Calculated properties

Within r²SCAN+rVV10, the reaction C4H9S* + H2 → BuSH + H* at a full inhibitor layer of butanethiol (bound by BuSH + OH* → C4H9S* + H2O; 3.1 per nm²) on amorphous Ta2O5 with 4.7 OH per nm² (1.27 nm² cell) (remark: one patch of a glass that a learned potential made; the slab has a lower form) is found to have a length of the new H-Ta bond in the product of 1.76 Å.